First-principles data

hexagonal ErSi2 (P6/mmm), -3% (0001) biaxial strain, out-of-plane dimension fixed
functional: DFT-PBEsol
computed band gap: 0.00 eV

rhombohedral ScSbSe3 (R3m)
functional: PBE+D3(BJ)
lowest optical phonon at the zone centre (negative if imaginary): 58.25 cm⁻¹

orthorhombic AuTe2I (Pmma), biaxial ε_∥ = +1.5%, (010) plane
functional: DFT-r2SCAN
remark: doubtful
density of states within about 0.2 eV of the Fermi level: 0.101 states/eV per atom

simple cubic Sb, at a pressure of 4 GPa
functional: DFT-r2SCAN
mean Fermi velocity: 16.96 10⁵ m/s